formula & symmetry & system & theory & remark & result \\
\hline
HfS2 & R-3m & (0001) surface, ending in S over Hf, S and S & r²SCAN+rVV10 & - & surface energy 0.1 J/m² \\
Ba3ZrS5 (110) surface & I4/mcm & terminated by Ba2S2 over BaS2, from the bulk band edges & r²SCAN+rVV10 & - & ionization energy 4.6 eV \\
NaZnP & P4/nmm & C on P's site & r²SCAN with HSE06 band edges & - & unpaired electrons (charge 0) 1; unpaired electrons (charge -1) 0.00 \\
TiVO4 (010) surface & Cm & terminated by TiVO4 over TiVO4 & r²SCAN+U & - & surface energy 0.8 J/m² \\
Sr7GeN6 & Pbcn & point defect C_N, Wyckoff position 8d at (0.04, 0.4, 0.36) & HSE06 & - & transition level above valence band (+1/0) 0.65 eV; transition level below conduction band (+1/0) 1.51 eV; transition level above valence band (0/-1) 1.40 eV; transition level below conduction band (0/-1) 0.75 eV \\
2H-MoS2 & P63/mmc & Ca on Mo's site & HSE06 & further charges may be stable & zero phonon line (hole capture at charge -2) 0.81 eV; relaxation energy (hole capture at charge -2) 0.03 eV; emission peak if radiative (hole capture at charge -2) 0.78 eV; emission width at 300 K (hole capture at charge -2) 0.10 eV \\
tetragonal zirconia & - & point defect Fe_i & r²SCAN with HSE06 band edges & further charges may be stable & emission width at 300 K (electron capture at charge +3) 0.63 eV \\
MnIr5 (100) surface & P2/m & terminated by half a layer of Mn over Ir & r2SCAN & - & work function 4.9 eV \\